Calculated properties

| Compound | Space group | Theory | Remark | Result |
|---|---|---|---|---|
| In4NAs3 | Amm2, orthorhombic | hybrid DFT (HSE06) | - | theoretical electronic band gap 0.00 eV |
| InB3N4 | P-43m | DFT (r2SCAN) | without LO-TO splitting | ω_max(Γ) 1016 cm⁻¹ |